compound; system; functional; remark; result
NH2- and H-passivated Si(100)-(2×1) with one of each on every dimer and the NH2 groups lined up on a single side of the row; reaction N-H* + HfCp(NMe2)3 → N-Hf(C5H5)(NMe2)2* + HNMe2 (HfCp(NMe2)3 = (cyclopentadienyl)tris(dimethylamido)hafnium), at a gas pressure of 10 Pa, in a 1.18 nm² simulation cell; transition-state theory on r²SCAN+rVV10; this method missed its lab check on sticking probabilities; "log10 of net reaction events per site per second at 150 °C, disregarding competing reactions -2.1; log10 of net reaction events per site per second at 250 °C, disregarding competing reactions -2.7; log10 of net reaction events per site per second at 350 °C, disregarding competing reactions -3.1; log10 of net reaction events per site per second at 450 °C, disregarding competing reactions -3.3"
clean (0001) surface of ruthenium; "reaction [C2H5S]* + Hf(NMe2)4 → NMe2* + [C2H5S]Hf(NMe2)3 (Hf(NMe2)4 = tetrakis(dimethylamido)hafnium) at a full inhibitor layer of diethyl disulfide (bound by Et2S2 → 2 C2H5S*; 2.5 per nm²), less one molecule per cell,, at a gas pressure of 10 Pa, in a 1.57 nm² simulation cell"; transition-state theory on optB88-vdW//r²SCAN+rVV10; "not checked against measurements; an unconfirmed saddle; the separated products may be too high; with estimated vibrations"; "log10 of net reaction events per site per second at 150 °C, disregarding competing reactions -11.7; log10 of net reaction events per site per second at 250 °C, disregarding competing reactions -8.9; log10 of net reaction events per site per second at 350 °C, disregarding competing reactions -7.0"
amorphous SiO2 with 4.1 OH per nm²; "reaction [C7H5O2]* + Ru(tmm)(CO)3 → [C7H5O2]Ru(tmm)(CO)2* + CO (Ru(tmm)(CO)3 = tricarbonyl(trimethylenemethane)ruthenium) at a full inhibitor layer of benzoic acid (bound by PhCOOH + OH* → C7H5O2* + H2O; 3.4 per nm²), 1.45 nm² cell, gas at 10 Pa"; transition-state theory on rev-vdW-DF2//r²SCAN+rVV10; "not checked against measurements; one patch of a glass that a learned potential made; the slab has a lower form; with estimated vibrations"; "log10 of net reaction events per site per second at 150 °C, disregarding competing reactions -20.1; log10 of net reaction events per site per second at 250 °C, disregarding competing reactions -16.6; log10 of net reaction events per site per second at 350 °C, disregarding competing reactions -14.2"
amorphous HfO2 with 6.7×10¹⁴ OH/cm²; reaction Si3H8 → SiH(SiH3)2* + H*, at a gas pressure of 10 Pa, in a 1.19 nm² simulation cell; transition-state theory on HSE06-D3(BJ)//r²SCAN+rVV10; "r2SCAN+rVV10 missed its lab check on sticking probabilities; one patch of a glass that a learned potential made; the product can fall back, so it assumes a further step that takes 1 s; with estimated vibrations"; "log10 of net reaction events per site per second at 150 °C, disregarding competing reactions -15.0; log10 of net reaction events per site per second at 250 °C, disregarding competing reactions -15.0; log10 of net reaction events per site per second at 350 °C, disregarding competing reactions -15.0; log10 of net reaction events per site per second at 450 °C, disregarding competing reactions -15.0"